First-principles data

Within rev-vdW-DF2, adsorbed CCHCH2CHC on Ir(111) is found to have a smallest bond length between C of the adsorbate and Ir of the surface of 1.99 Å, a d_max(C-C) within the adsorbate of 1.51 Å and a longest C–H bond in the adsorbed species of 1.11 Å.
Within rev-vdW-DF2, CH3CNCH2 adsorbed on Al/Ir-terminated IrAl(110) is found to have a smallest bond length between C of the adsorbate and Ir of the surface of 2.05 Å, a smallest bond length between N of the adsorbate and Al of the surface of 1.91 Å, a C–H bond length in the adsorbate of 1.10 Å, a longest C–N bond in the adsorbed species of 1.46 Å and a d_C–C of the adsorbed species of 1.50 Å.
Within rev-vdW-DF2, CH3NC(CH2)NCH3 adsorbed on Si-terminated IrSi(011) (axes b < a < c) is found to have a smallest bond length between C of the adsorbate and Ir of the surface of 2.20 Å, a smallest bond length between N of the adsorbate and Si of the surface of 1.86 Å, a d_C–C of the adsorbed species of 1.46 Å and a longest C–N bond in the adsorbed species of 1.47 Å.